crystal & symmetry & system & theory & remark & result \\
\hline
surface reaction HCO_ads → CH_ads + O_ads on IrAl(110), Al/Ir termination & - & - & rev-vdW-DF2 & not checked against measurements & reaction energy (each species adsorbed separately) 0.03 eV \\
bare WC(0001), ending in W & - & reaction MoCl5 → MoCl4* + Cl*, in-plane cell area 0.88 nm² & r2SCAN+rVV10 & not checked against measurements & reaction energy (from the separated reactants to the adsorbed products, with the surface annealed) -6.71 eV \\
bare (111)-oriented aluminum surface & - & C atom (in CO; bonded to O, and to Al of the surface) of the adsorbed product of the step Mo(CO)6 → Mo(CO)5* + CO*, surface coverage 0.91 nm⁻² & r2SCAN ΔSCF on r2SCAN+rVV10 geometries & its lab check passed, but had no case like this; the product may have lower forms & core-level C 1s binding energy (from the Fermi level, calibrated to one measured line) 285.85 eV \\
the reaction MoCl4(g) + 4/3 Si3H8(g) → MoSi2(s) + 2 SiCl2(g) + 16/3 H2(g) & - & - & optB88-vdW//rev-vdW-DF2 & this method missed its lab check, putting depositions too far uphill & electronic reaction energy -1.34 eV; reaction free energy with each gas at 1 bar (200 °C) -4.12 eV; reaction free energy with each gas at 1 bar (300 °C) -4.64 eV; reaction free energy with each gas at 1 bar (400 °C) -5.15 eV \\
polar orthorhombic (Pca21) HfO$_2$ with Ti on 12.5% of the cation sites & - & stress-free boundary conditions, one quasirandom Hf$_{28}$Ti$_4$O$_{64}$ simulation cell, whole-cell polarization switching that swaps polar and spacer layers & DFT-PBEsol & not checked against measurements & switching barrier 52.8 meV per formula unit; energy of the reversed state relative to the start, with the dopants left in place -0.3 meV per formula unit; spontaneous polarization (half the charge switched along c) 54.7 μC/cm² \\
Pt$_7$Cu intermetallic & Fm-3m, no. 225 & relaxed using the r2SCAN functional & r2SCAN + Boltzmann transport with a constant mean free path & this method missed its lab check; the mean Hall coefficient's sign depends on the scattering that is assumed; the bands' parts of the mean Hall coefficient nearly cancel, so unequal scattering could change even its sign & ordinary weak-field Hall coefficient at 295 K (negative if electron-like) 0.154 ×10⁻¹⁰ m³/C \\
hydroxylated α-Al2O3(0001), with 15.3 bridging OH per nm² & - & Al atom (in AlCl2; bonded to 2 Cl, and to 3 O of the surface) of the adsorbed product of the step O-H* + AlCl3 → O-AlCl2* + HCl, coverage 0.73 per nm² & PBEsol ΔSCF on r2SCAN+rVV10 geometries & its lab check passed, but had no case like this; the product may have lower forms & core-level Al 2p3/2 binding-energy shift (relative to the substrate's own line) 1.15 eV \\
Si(NHSiH$_3$)$_2$(OH)-NHSiH$_3$ + H2O reaction in aqueous solution (H$_2$PO$_4$⁻-assisted Si–N cleavage, silicon nitride cluster model) & - & with 3 extra explicit water molecules and 1 M etchant, via an associative route & LC-ωPBE-D3(BJ)/SMD//B3LYP-D4 & this method missed its lab check; in ωB97M-V/SMD it lies below a neighboring minimum, so is no barrier from that side & Gibbs energy of the third transition state relative to the separated reactants (Si-N breaks, 25 °C) 35.7 kJ/mol \\
amorphous phase of Hf$_2$Si$_2$O$_5$N$_2$ & - & reaction Si-N + H2O → Si-OH + H-N of one molecule with one Si-N bond, at one 1.7 Å bond picked as typical, with the attacked Si bonded to 2 O and 2 N, and the leaving N to 3 Si at angles of 122° and 123° to the bond, with the molecule beside it, before it reacts & r2SCAN+rVV10 & a learned potential made the glass; other bonds change too & distance from the attacked Si to the leaving N 1.70 Å; distance from the attacked Si to the molecule's O 4.85 Å; distance from the molecule's O to the transferred H 0.97 Å; distance from the leaving N to the transferred H 4.87 Å \\
an isolated pair of neutral Ta and Ir atoms & - & lowest electronic state found, spin-unrestricted & scalar-relativistic r2SCAN & spin-contaminated, so the true ground state's may differ & net number of unpaired spins (0.8 Å apart) 2; net number of unpaired spins (0.9 Å apart) 2; net number of unpaired spins (1.4 Å apart) 0.00; net number of unpaired spins (1.5 Å apart) 0.00; net number of unpaired spins (1.6 Å apart) 0.00 \\
W (110), bare & - & reaction Ru(EtCp)2 → Ru(EtCp)* + EtCp* (Ru(EtCp)2 = bis(ethylcyclopentadienyl)ruthenium) at a full inhibitor layer of trimethoxy(propyl)silane (bound by Si(nPr)(OMe)3 → SiC5H13O2* + CH2O* + ½ H2; 2.0 per nm²), 1.48 nm² supercell, gas pressure 10 Pa & transition-state theory on rev-vdW-DF2//r2SCAN+rVV10 & not checked against measurements; a structure isn't fully relaxed; from a constrained structure, not a true saddle; includes a rearrangement of the surface; the final products' energy is unknown; the inhibitors move aside, over an unknown barrier; with estimated vibrations & log10 of the net rate per site in s⁻¹, ignoring competing reactions (150 °C) -40.6; log10 of the net rate per site in s⁻¹, ignoring competing reactions (250 °C) -33.2; log10 of the net rate per site in s⁻¹, ignoring competing reactions (350 °C) -28.1 \\
tetragonal P42/nmc HfO$_2$ with La substituting 6.25% of the cation sites and charge-compensating vacancies on 1.56% of the O sites & - & epitaxially strained to the (111) plane of the polar phase at -1% biaxial strain, in its own lowest-energy orientation, single Hf$_{30}$La$_2$O$_{63}$ SQS & DFT (r2SCAN) & not checked against measurements; the tetragonal cell is distorted, and is tetragonal only on average & shortest edge of the pseudocubic cell 5.115 Å; middle edge of the pseudocubic cell 5.125 Å; longest edge of the pseudocubic cell 5.164 Å \\
a single Ru adatom at a close-packed step of Mo(110) & - & - & transition-state theory on RPBE with r2SCAN+rVV10's prefactor & the same calculation in r2SCAN+rVV10 missed its lab check on barriers; the prefactor is assumed, and may be tenfold off & rate per path of descending the step by exchange (25 °C) 3.8e-05 s⁻¹; rate per path of descending the step by exchange (100 °C) 0.087 s⁻¹; rate per path of descending the step by exchange (250 °C) 590 s⁻¹; rate per path of descending the step by exchange (400 °C) 79000 s⁻¹ \\
dried amorphous SiO2, with strained, exposed Si and 1.4 free OH per nm² & - & C atom (in C2H6In; bonded to 3 H and In; one of 2 alike) of reacted InMe3 (split into C2H6In (on O) and CH3 (on Si)), coverage 0.69 per nm² & r2SCAN ΔSCF on r2SCAN+rVV10 geometries & not checked against measurements; one small patch, and a learned potential made the glass; the surface is metastable, as it has a lower form; other products may be lower & core-level C 1s binding-energy shift (relative to C bonded to 3 H and In in gaseous InMe3) 0.33 eV; initial-state part of the C 1s shift (relative to C bonded to 3 H and In in gaseous InMe3) 1.08 eV; final-state (screening) part of the C 1s shift (relative to C bonded to 3 H and In in gaseous InMe3) -0.75 eV \\
bond-breaking attack by aqueous HF, with H$_3$PO$_4$ present, on the Si–O bond of the low-k SiOCH model cluster Si(CH$_3$)(OH)$_2$–OSiH$_3$ & - & associative mechanism, 3 additional explicit waters, preformed etchant complex at 1 mol/L & LC-ωPBE-D3(BJ)/SMD//B3LYP-D4 & this method missed its lab check; the change with temperature is unreliable & log10 of the Eyring rate per bond in s⁻¹ (80 °C, 1 mol/L of preassociated etchant) 0.8; log10 of the Eyring rate per bond in s⁻¹ (160 °C, 1 mol/L of preassociated etchant) 0.9 \\
adsorbate-free TiN(100) paired with non-crystalline SiO$_2$ bearing 4.1 OH per square nanometre & - & initial uptake of (2,4-dimethylpentadienyl)(ethylcyclopentadienyl)ruthenium after the inhibitor acetylacetone (enol) (100 Pa; a full layer wherever it stays), precursor pressure at the surface 10 Pa & transition-state theory on rev-vdW-DF2//r2SCAN+rVV10 (no better than guessing on published processes) & this method missed its lab check on sticking probabilities; first steps on ideal surfaces, not a film's selectivity; one patch of a glass that a learned potential made; the slab has a lower form; this approach missed its lab check on selectivity; uptake on SiO2 is rough; uptake on TiN(100) is rough & log10 of the uptake rate on TiN(100) over that on SiO2 (250 °C) -47.6; log10 of the uptake rate on TiN(100) over that on SiO2 (350 °C) -41.0 \\
a-InGaZnO$_4$ (cooling rate 3 K/ps) & - & Ga atom (bonded to 4 O at 1.81 to 1.85 Å), defect-free quenched configuration #4 & HSE06 on r2SCAN geometries & such values missed their lab check; a learned potential made the glass & quadrupole coupling C_Q of ⁷¹Ga 28.3 MHz \\
wurtzite GaN & P6$_3$mc, no. 186 & lanthanum at the gallium position (LaGa), neutral defects, 1 × 10²⁰ cm⁻³, directionally averaged & HSE06 (partly with r2SCAN force constants) + T-matrix and Boltzmann transport & the same calculation in r2SCAN missed its lab check; from a small supercell, whose images affect the defect strongly & lattice thermal conductivity at 300 K (with only the defect's mass change) 146 W/(m K); lattice thermal conductivity at 300 K (with only the defect's force-constant change) 109 W/(m K) \\
Pt & Fm-3m, no. 225 & N$_{i}$ diffusion & DFT (r2SCAN) & this method missed its lab check on diffusivities; run without spin, though r2SCAN would give the crystal moments & migration barrier for diffusion in three dimensions (without zero-point energy) 1.79 eV; migration barrier for diffusion in three dimensions (with zero-point energy) 1.75 eV \\
interstitial Ba impurity in carbon-doped silicon oxide (SiCOH) with 2 CH3 per 3 Si & - & q = +2, cell-to-cell mean & r2SCAN+rVV10 on r2SCAN geometries & not checked against measurements; the glass is a bond-switching model; a saddle is unconfirmed & barrier to migrate 10 Å from its lowest site 1.81 eV \\
the third transition state in the aqueous cleavage of the Si-Si bond of Si(OH)3-SiH3 (a cluster model of silicon) by F⁻ & - & no further explicit waters, etchant at 1 mol/L, associative path; at this point: H transfer & B3LYP-D4/C-PCM & - & Si-Si distance (bond to the leaving group) 4.077 Å; magnitude of the imaginary frequency 938 cm-1 \\
solid Y(C8H17N2)3 (C8H17N2 has SMILES CC[N-]C(C)=NC(C)(C)C) & - & molecular crystal, P21/c symmetry, primitive-cell Z = 4, hypothetical structure with the Gd analogue as template & rev-vdW-DF2 & this method missed its lab check on differences between like compounds; this functional's sublimation energies depend on the pseudopotentials & static sublimation energy (no vibrations) 154.0 kJ/mol; sublimation enthalpy at 298 K (estimated as the static energy minus 2RT) 149.1 kJ/mol; energy to separate the crystal into unrelaxed molecules 162.0 kJ/mol; energy change of a free molecule on relaxing from its shape in the crystal -7.9 kJ/mol \\
surface step cyclo[CCH$_2$CH$_2$CHCHCH$_2$CH$_2$CH]* → cyclo[CCH$_2$CH$_2$CHCHCHCH$_2$CH]* + H* on the Al-terminated θ-CuAl$_2$(001) surface & - & - & RPBE//rev-vdW-DF2 & not checked against measurements & reaction energy (each species adsorbed separately) 0.36 eV \\
Zr-substituted wurtzite AlN (cation-site fraction 18.8%) with compensating cation vacancies (cation-site fraction 6.25%) & - & relaxed lattice parameters and positions (zero stress), one Al$_{36}$Zr$_9$N$_{48}$ SQS, no configurational averaging & r2SCAN+rVV10 & this method missed its lab check & electromechanical coupling kt² 9.2 % \\